DFT results

Within r2SCAN+rVV10 shifted to the HSE06 gap, C₁₆H₁₂FNO₂S in P-1, no. 2 is found to have a n(589 nm, E nearly ⊥ ac) of 1.64, an index of refraction at 18° to the a-axis for a wavelength of 589 nm of 1.87 and a refractive index n for 589 nm light polarised at 28° to the c axis of 2.04.

Within r2SCAN+rVV10 shifted to the HSE06 gap, Cs₂Pr₂ThTe₆ in C2/m, no. 12 is found to have a refractive index n for 589 nm light polarised normal to (001) of 2.55, a refractive index for 589 nm light polarised parallel to the b-axis of 2.94 and an index of refraction along a at a wavelength of 589 nm of 2.94.

C10H4S4 in C2221 was studied in r2SCAN+rVV10 shifted to the HSE06 gap, where its index of refraction along a at a wavelength of 589 nm equals 2.01, its refractive index for 589 nm light polarised parallel to the b-axis equals 2.26 and its refractive index n_c at 589 nm equals 2.11.

Within r2SCAN+rVV10 shifted to the HSE06 gap, C₁₅H₁₇N₅S₂ in P-1, no. 2 is found to have an index of refraction at 17° to the a-axis for a wavelength of 589 nm of 1.73, a refractive index n for 589 nm light polarised at 19° to the c axis of 1.98 and a n (λ = 589 nm, E at 46° to b) of 2.06.

Ra3SrPo4 in Cmmm was studied in r2SCAN+rVV10 shifted to the HSE06 gap, where its index of refraction along a at a wavelength of 589 nm equals 2.79, its refractive index for 589 nm light polarised parallel to the b-axis equals 2.79 and its refractive index n_c at 589 nm equals 2.78.

Within r2SCAN shifted to the HSE06 gap, BaCuP₂O₇ in P-1, no. 2 is found to have a refractive index for 589 nm light polarised parallel to the b-axis of 1.64, a refractive index n for 589 nm light polarised almost normal to the a–b plane of 1.69 and a refractive index at 589 nm normal to the bc plane of 1.75.

Tl₃Sr₂PaS₆ in C2/m, no. 12 was studied in r2SCAN+rVV10 shifted to the HSE06 gap, where its index of refraction along a at a wavelength of 589 nm equals 2.57, its refractive index for 589 nm light polarised parallel to the b-axis equals 2.58 and its refractive index n for 589 nm light polarised normal to (001) equals 2.70.

Within r2SCAN+rVV10 shifted to the HSE06 gap, ordered Ga₀.₈Al₀.₂Sb in R3m, no. 160 is found to have a n_o(589 nm) of 4.58 and a refractive index n_c at 589 nm of 4.63.

Within r2SCAN+rVV10 shifted to the HSE06 gap, C₄H₁₀Cl₂N₆O₄Zn in P2₁/c, no. 14 is found to have a refractive index n for 589 nm light polarised at 62° to the c axis of 1.54, a refractive index for 589 nm light polarised parallel to the b-axis of 1.77 and an index of refraction at 26° to the a-axis for a wavelength of 589 nm of 1.78.

bismuth tellurobromide in P6₃mc, no. 186 was studied in r2SCAN shifted to the HSE06 gap + SOC, where its n_o(589 nm) equals 3.76 and its refractive index n_c at 589 nm equals 3.52.

Within r2SCAN+rVV10 shifted to the HSE06 gap, C₉H₇FO₄ in P-1, no. 2 is found to have a n (λ = 589 nm, E at 33° to b) of 1.47, a refractive index n for 589 nm light polarised at 32° to the c axis of 1.87 and an index of refraction at 44° to the a-axis for a wavelength of 589 nm of 1.99.

Within r2SCAN+U+rVV10 shifted to the HSE06 gap, Cs₃Mo₂Br₉ in P6₃/mmc, no. 194 is found to have a n_o(589 nm) of 2.01 and a refractive index n_c at 589 nm of 2.03.

Within r2SCAN+rVV10 shifted to the HSE06 gap, (NH₄)₂S₅ in P2₁/c, no. 14 is found to have a refractive index for 589 nm light polarised parallel to the b-axis of 2.06, an index of refraction at 16° to the a-axis for a wavelength of 589 nm of 2.14 and a refractive index n for 589 nm light polarised at 31° to the c axis of 2.31.

Within r2SCAN shifted to the HSE06 gap, Rb2K3TcO6 in C2/m is found to have a refractive index for 589 nm light polarised parallel to the b-axis of 2.20, an index of refraction at 7° to the a-axis for a wavelength of 589 nm of 2.21 and a refractive index n for 589 nm light polarised almost normal to the a–b plane of 2.25.

Ba₃PbBr₄F₄ in P4mm, no. 99 was studied in r2SCAN+rVV10 shifted to the HSE06 gap, where its n_o(589 nm) equals 1.93 and its refractive index n_c at 589 nm equals 1.90.

CsBi₂Cl₇ in Cmmm, no. 65 was studied in r2SCAN shifted to the HSE06 gap + SOC, where its index of refraction along a at a wavelength of 589 nm equals 2.34, its refractive index for 589 nm light polarised parallel to the b-axis equals 2.52 and its refractive index n_c at 589 nm equals 3.06.